DFT results

cubic YRhPdZn(110) in F-43m, #216, 6.8 Å thick / LDA (remark: doubtful: it includes the strain energy of another functional's geometry) / surface energy 1.61 J/m2
BaAuO2 in C2/m, (110) surface, 8.8 Å film / PBEsol / surface energy 1.10 J/m2
rhombohedral ordered In0.25Al0.75As0.5Sb0.5(11-20) in R3m, #160, 10.6 Å thick / r2SCAN / surface energy 0.62 J/m2
monoclinic Cs2PbSbH(010) in P21/m, #11, 13.9 Å thick / rMS-RPBEl (remark: doubtful: it includes the strain energy of another functional's geometry) / surface energy 0.21 J/m2
tetragonal YTaGe(100) in P4/nmm, #129, 6.0 Å thick / LDA (remark: doubtful: it includes the strain energy of another functional's geometry) / surface energy 2.09 J/m2
trigonal La3P2S(11-20) in P-3m1, #164, 4.2 Å thick / r2SCAN / surface energy 1.08 J/m2
SrAu2Cu in R-3m, (10-10) surface, 3.8 Å film / PBEsol / surface energy 1.08 J/m2
orthorhombic Sn4OF6(001) in P212121, #19, 8.0 Å thick / HISS+SOC (remark: doubtful: it includes the strain energy of another functional's geometry) / surface energy 0.11 J/m2